{"formula": "cassiterite (stannic oxide)", "case": "complex formed by an O monovacancy and a Sn monovacancy, charge -1, spin 1/2, about C1 symmetry, nucleus: Sn with 6 O at 2.02 to 2.08 Å, 2.07 Å from the atom with the most spin", "xc": "r2SCAN on HSE06 geometries", "remark": "the isotropic part lacks core polarization", "isotropic component of the tin-119 hyperfine tensor [MHz]": 246, "axial component b of the tin-119 hyperfine tensor (A∥ = A_iso + 2b) [MHz]": 5.58}